Calculated properties

Calculations on ZrCe2O6(10-10) surface in P-3m1 (13.2 Å thick film) with DFT-PBEsol yield an electron affinity (EA) of 3.63 eV.
Calculations on BAlAsSb(11-20) surface in R3m (3.8 Å thick film) with RPBE yield an electron affinity (EA) of 3.90 eV.